Calculated properties

Within r2SCAN+rVV10, a free-standing (100) slab of tetragonal (P42/nmc) Hf₀.₅Zr₀.₅O₂ with 8 cation layers (indexed on a 3.6 × 3.6 × 5.2 Å cell, Hf and Zr in alternate planes, with 1 × (O replaced by NH) on each face per 37 Å² cell) (remark: not checked against measurements; the film left that phase as it relaxed, and what it became depends on the search) is found to have an excess stress per surface in the direction of the 5.18 Å cell edge (positive values tensile) of -7.41 N/m, a half the slab's total excess 2D stress perpendicular to the 5.18 Å lattice vector (tensile positive) of 9.41 N/m and a magnitude of the excess shear force per unit length per face along the 5.18 Å cell edge of 0.12 N/m.